DFT results

* diamond cubic Si, Re interstitial (Re(i)), charge -1, spin 1, about Td symmetry, nucleus: Si with 4 Si at 2.35 to 2.38 Å and 1 Re at 2.71 Å, 2.71 Å from the atom with the most spin, mean of 6 alike: PBEsol on HSE06 geometries (remark: sensitive to the k-mesh) Voronoi spin population of the atom 0.020 electrons